Computed values

Within TM, CaMnF6 (space group R-3) (-3% uniaxial strain along [0001]) is found to have a net spin moment of 0.38 μ_B/atom.

Within DFT (PBEsol), Mg3Mn2HgTe6 (space group P3m1) (remark: not the ground state) is found to have a net spin moment of 0.83 μ_B/atom.

Within optPBE-vdW, Li3PSe4 (lithium tetraselenophosphate) (space group No. 121) is found to have an elastic stiffness constant C13 of 25.05 GPa, an elastic stiffness constant C33 of 32.69 GPa, an elastic stiffness constant C44 of 17.01 GPa, a νH of 0.331, an isotropic aggregate VP of 3.627 km/s and a transverse acoustic velocity vT in polycrystalline form of 1.821 km/s.

Within r2SCAN meta-GGA, AlNi2Y (space group No. 123) (lattice parameters set to ScNi2Al values) is found to have a calculated band gap Eg of 0.00 eV.

Within r2SCAN+D3(BJ), S5Sn4Te3 (space group No. 156) is found to have a ΔEf of -0.36 eV/atom.

CKNO (space group No. 160) was studied in r2SCAN meta-GGA, where its volume equals 19.7 A^3/atom.

Within DFT (PBEsol), ScTi5W2Zn4 (space group I4/mmm) is found to have a density of states N(E) averaged over approximately EF ± 0.4 eV of 0.916 states/eV per atom, a spin polarization P close to the Fermi level of -0.98 % and a maximum site-projected spin moment of 0.312 μB.

Within r2SCAN+rVV10, Cu2CdSnS2Se2 (space group C2) (+0.75% biaxial strain in the (001) plane) (remark: doubtful: the gap is so narrow that the bands may be crossed or inverted) is found to have a calculated min. direct gap of 0.087 eV.